DFT results

Q: What does r²SCAN on r²SCAN+rVV10 geometries give for a W atom (bonded to O and 4 Cl, and to O of the surface) of intact adsorbed WOCl4 on bare α-Al2O3(0001) (coverage 0.73 per nm²) (remark: partly dissociated, with a bond stretched by over 18%; at best metastable, as a reacted form is lower; a bond of the surface opens)?
A: The Bader atomic charge q(W) in the electronic ground state is 2.72 e.

Task: estimate the r²SCAN on r²SCAN+rVV10 geometries result for a surface W atom (bonded to 10 W, and to N of the adsorbate; 0.1 Å above the adsorbate-free surface's top heavy atom; one of 3 alike) beside intact adsorbed N2O on clean W(110) surface (areal coverage of 0.88 per square nanometer) (remark: at best metastable, as a reacted form is lower).
Answer: Bader atomic charge q(W) in the electronic ground state 0.27 e, Q_Bader of W (final state, incl. core-hole charge) -0.29 e and max–min spread in initial-state W 4f7/2 chemical shifts among like atoms 0.18 eV

Q: What does DFT (r2SCAN) give for an interstitial W in organosilicate glass (SiCOH) with a methyl-to-Si ratio of 1 (q = +1 e, averaged over the simulation cells) (remark: the glass is a bond-switching model; a saddle is unconfirmed)?
A: The Bader net charge q_B of W at the top of the migration barrier is 1.85 e, the total spin moment at the transition state (TS) of the hop is 1 μB, the distance from W to its nearest atom at the transition state of migration is 1.67 Å and the strain energy of the amorphous host at the migration saddle point is 14.05 eV.

Q: What does DFT (r2SCAN) give for W migration by the vacancy mechanism in TiAl3 (space group I4/mmm) (starting from W on Al's site and a vacancy of Al, whose lowest pair has W moved to Ti's site)?
A: The Bader charge on W in the most stable configuration is -2.81 e, the W magnetic moment in the lowest-energy configuration is 0 μB, the ΔV_rel (ground state) is -4.1 Å3, the shortest W-Al distance in the lowest-energy state is 2.63 Å and the shortest W-Ti distance in the lowest-energy state is 2.73 Å.

Q: What does DFT (r2SCAN) give for a W atom (bonded to 1 H at 1.84 Å and 11 W at 2.67 to 3.19 Å; bonded to the added H; 3.2 Å into the electrode from the electrode's outer plane that the polarization points away from) at interstitial H (3.1 Å into the electrode from the electrode's outer plane that the polarization points away from) in a stack of slab of orthorhombic Hf0.5Zr0.5O2 between the (001) faces of two tungsten electrodes, with a further 6.0 O atoms per square nanometre (remark: one small model of the interface; the stack has a lower, rebuilt form)?
A: The net atomic charge of W from Bader analysis of the ground state is 0.06 e.

Q: What does DFT (r2SCAN) give for W hopping between interstitial positions in RuSi (space group Pm-3m)?
A: The Q_B(W, TS) from Bader charge analysis is -0.02 e, the local magnetic moment on W in the transition state is 0 μB, the relaxation volume at the saddle point is 33.2 Å3, the nearest tungsten-silicon distance at the transition state is 2.25 Å and the nearest tungsten-ruthenium distance at the transition state is 2.27 Å.

Task: estimate the r²SCAN on r²SCAN+rVV10 geometries result for a W atom (in C5O5W; bonded to 5 C, and to 3 Ir of the surface) of the adsorbed product of the step W(CO)6 → W(CO)5* + CO* on clean Ir(111) surface (areal coverage of 0.98 per square nanometer) (remark: the product may have lower forms).
Answer: Bader atomic charge q(W) in the electronic ground state 1.50 e, Q_Bader of W (final state, incl. core-hole charge) 1.13 e and adsorbate's uptake of Bader electrons in response to core ionisation (overstates the charge transfer) 1.02

Task: estimate the r²SCAN on r²SCAN+rVV10 geometries result for a W atom (in F5W; bonded to 5 F, and to S of the surface) of the adsorbed product of the step S-H* + WF6 → S-WF5* + HF on SH/H-terminated Ge(100)-(2×1) (one of each per dimer, all SH on the same side of the dimer row) (areal coverage of 0.78 per square nanometer) (remark: the product may have lower forms).
Answer: Bader atomic charge q(W) in the electronic ground state 3.10 e

Task: estimate the DFT (r2SCAN) result for a W atom (bonded to 1 H at 1.84 Å and 10 W at 2.65 to 3.18 Å; bonded to the added H; 2.1 Å into the electrode from the electrode's outer plane) at interstitial H (3.3 Å into the electrode from the electrode's outer plane) in a stack of monoclinic HfO2(010) between W(110) electrodes with 5.6 more O per nm² (remark: one small model of the interface).
Answer: net atomic charge of W from Bader analysis of the ground state 0.14 e

Task: estimate the DFT (r2SCAN) result for a W atom (bonded to 2 O at 2.18 to 2.26 Å and 10 W at 2.65 to 3.21 Å; 3.6 Å from the defect's centre; in the electrode's outer plane) at F on O's site (1.8 Å into the amorphous Al2O3 from the electrode's outer plane) in a stack of W(110)/amorphous Al2O3/W(110) with an excess of 6.2 O atoms nm⁻² (remark: one small model of the interface; the stack has a lower, rebuilt form; includes a wider rearrangement of the stack; atoms move off their sites).
Answer: net atomic charge of W from Bader analysis of the ground state 0.46 e

Q: What does r²SCAN on r²SCAN+rVV10 geometries give for a W atom (in C4O4W; bonded to 4 C, and to 4 Cu of the surface) of the adsorbed product of the step W(CO)5* → W(CO)4* + CO* (earlier: W(CO)6 dissociates at its bond to CO) on clean Cu(111) surface (areal coverage of 1.14 per square nanometer) (remark: the product may have lower forms)?
A: The Bader atomic charge q(W) in the electronic ground state is 1.28 e, the Q_Bader of W (final state, incl. core-hole charge) is 0.89 e and the adsorbate's uptake of Bader electrons in response to core ionisation (overstates the charge transfer) is 1.04.